DFT results

With rev-vdW-DF2, we obtain for Ru in place of one Si atom in the top plane of the Ru/Si-terminated CsCl-type RuSi(110) surface (remark: this method missed its lab check on pure metals) a reaction energy ΔE for host + Ru(s) → Ru-substituted host + Si(s) of 2.49 eV and an energy of segregation from the corresponding site 4.2 Å deep to this site (negative if favorable) of -0.42 eV.

Calculations on scandium incorporated at one Si lattice site 1.5 Å beneath the CoSi$_2$(111) surface (Si-terminated) with RPBE on rescaled rev-vdW-DF2 geometries (remark: the same calculation in rev-vdW-DF2 missed its lab check on pure metals; the thin clean slab is slightly more stable with its upper planes slid) yield a reaction energy ΔE for host + Sc(s) → Sc-substituted host + Si(s) of 0.43 eV and an energy of segregation from the corresponding site 6.1 Å deep to this site (negative if favorable) of 0.01 eV.

Calculations on the Si-terminated tetragonal MoSi$_2$(112) surface with one Si atom at 0.5 Å depth replaced by Ta with RPBE on rescaled rev-vdW-DF2 geometries (remark: the same calculation in rev-vdW-DF2 missed its lab check on pure metals) yield a reaction energy ΔE for host + Ta(s) → Ta-substituted host + Si(s) of 1.22 eV and an energy of segregation from the corresponding site 4.4 Å deep to this site (negative if favorable) of -0.34 eV.

Calculations on one P atom filling a single Si vacancy in the top atomic layer of the Si-terminated (011) facet of PtSi (crystal axes b, a, c in order of increasing length) with BEEF-vdW on rescaled rev-vdW-DF2 geometries (remark: the same calculation in rev-vdW-DF2 missed its lab check on pure metals) yield a P-on-Si defect formation energy E$_f$ (chemical potentials: gas-phase PH$_3$ − 3/2 H$_2$ for P, elemental solid for Si) of -0.23 eV and an energy of segregation from the corresponding site 5.1 Å deep to this site (negative if favorable) of -0.99 eV.

With r2SCAN+rVV10 on rescaled rev-vdW-DF2 geometries, we obtain for Ti-substituted θ-CuAl$_2$(001) (Al-terminated, one Al → Ti, site depth 4.7 Å) (remark: the same calculation in rev-vdW-DF2 missed its lab check on pure metals) a reaction energy ΔE for host + Ti(s) → Ti-substituted host + Al(s) of -0.41 eV.

With RPBE on rescaled rev-vdW-DF2 geometries, we obtain for a single Ni-for-Al substitution in the surface plane of Al$_3$Sc(111) with mixed Al/Sc termination (relaxed Ni position: off-site) (remark: the same calculation in rev-vdW-DF2 missed its lab check on pure metals) a substitution energy relative to bulk Al and ferromagnetic bulk Ni of 0.24 eV and an energy of segregation from the corresponding site 4.9 Å deep to this site (negative if favorable) of 0.27 eV.

Calculations on a single Cu-for-Ni substitution 3.3 Å under the mixed Ni–Si termination of NiSi(010) (crystal axes b, a, c in order of increasing length) with rev-vdW-DF2 (remark: this method missed its lab check on pure metals) yield an incorporation energy of Cu in place of Ni with respect to crystalline Cu and ferromagnetic crystalline Ni of 1.26 eV and an energy of segregation from the corresponding site 5.0 Å deep to this site (negative if favorable) of -0.02 eV.

Calculations on Si-terminated C54-TiSi$_2$(111) with one Ti atom 1.8 Å below the surface replaced by Ru (a < b < c setting) with r2SCAN+rVV10 on rescaled rev-vdW-DF2 geometries (remark: the same calculation in rev-vdW-DF2 missed its lab check on pure metals; the clean surface is partly reconstructed) yield a reaction energy ΔE for host + Ru(s) → Ru-substituted host + Ti(s) of 0.83 eV and an energy of segregation from the corresponding site 4.7 Å deep to this site (negative if favorable) of 0.12 eV.

Calculations on substitutional Sn at a site 5.2 Å below the Rh(110) surface with rev-vdW-DF2 (remark: this method missed its lab check on pure metals; run without spin, though it may be magnetic) yield a Sn-for-Rh substitution energy vs. α-Sn(s) and Rh(s) of -0.51 eV.

With r2SCAN+rVV10 on rescaled rev-vdW-DF2 geometries, we obtain for one Cu atom filling a single Mo vacancy 4.1 Å beneath the Si-terminated (110) facet of Mo$_3$Si (remark: the same calculation in rev-vdW-DF2 missed its lab check on pure metals) a reaction energy ΔE for host + Cu(s) → Cu-substituted host + Mo(s) of 1.85 eV.

Calculations on substitutional Ta at a site 1.4 Å below the Mo(100) surface with rev-vdW-DF2 (remark: this method missed its lab check on pure metals) yield a reaction energy ΔE for host + Ta(s) → Ta-substituted host + Mo(s) of -0.30 eV and an energy of segregation from the corresponding site 4.6 Å deep to this site (negative if favorable) of 0.03 eV.

Calculations on Ru in place of one Al atom in the top plane of the Al/Co-terminated CoAl(110) surface with BEEF-vdW on rescaled rev-vdW-DF2 geometries (remark: the same calculation in rev-vdW-DF2 missed its lab check on pure metals; magnetic, but relaxed without spin) yield a reaction energy ΔE for host + Ru(s) → Ru-substituted host + Al(s) of 2.05 eV.

Calculations on rhodium in place of an tungsten atom in amorphous Ni$_{55}$W$_{45}$ (site average) with PBEsol on r2SCAN geometries (remark: not checked against measurements; a learned potential made the glass; only 1 site gave a value) yield a substitutional formation energy referenced to bulk Rh and bulk W of -0.06 eV.

With RPBE on rescaled rev-vdW-DF2 geometries, we obtain for substitutional Ni at a site 1.5 Å below the W(100) surface (remark: the same calculation in rev-vdW-DF2 missed its lab check on pure metals) a substitution energy relative to bulk W and ferromagnetic bulk Ni of 0.85 eV and an energy of segregation from the corresponding site 4.6 Å deep to this site (negative if favorable) of -0.28 eV.

Calculations on Mo in place of one Ru atom 2.3 Å below the Ru(10-11) surface with BEEF-vdW on rescaled rev-vdW-DF2 geometries (remark: the same calculation in rev-vdW-DF2 missed its lab check on pure metals) yield a reaction energy ΔE for host + Mo(s) → Mo-substituted host + Ru(s) of -0.52 eV and an energy of segregation from the corresponding site 4.4 Å deep to this site (negative if favorable) of -0.24 eV.

With RPBE on rescaled rev-vdW-DF2 geometries, we obtain for a single P-for-Al substitution 2.1 Å under the mixed Al–Ni termination of NiAl(110) (remark: the same calculation in rev-vdW-DF2 missed its lab check on pure metals) a P-on-Al defect formation energy E$_f$ (chemical potentials: gas-phase PH$_3$ − 3/2 H$_2$ for P, elemental solid for Al) of 1.02 eV and an energy of segregation from the corresponding site 4.2 Å deep to this site (negative if favorable) of -0.31 eV.